Simulation summary

amorphous oxide of In and Zn in the atomic ratio 1:5, In atom (neighbours O at 2.05, 2.06, 2.10, 2.22 and 2.42 Å; nearest metal Zn at 2.92 Å; 4.22 Å from the defect) at interstitial H (charge 0; as H on metal; nearest metals Zn at 1.7 Å, Zn at 1.7 Å, Zn at 2.4 Å, Zn at 2.5 Å and Zn at 2.9 Å)
functional: LAK on r2SCAN geometries
remark: a learned potential made the glass; the structure isn't a minimum in HSE06; the isotropic part lacks core polarization; this form is never the stable one in HSE06
Fermi contact term for ¹¹⁵In: -39.4 MHz
¹¹⁵In HFCC (smallest-magnitude principal component): -36.2 MHz
¹¹⁵In HFCC (intermediate-magnitude principal component): -40.9 MHz
A_max(¹¹⁵In) (hyperfine principal value of largest magnitude): -41.1 MHz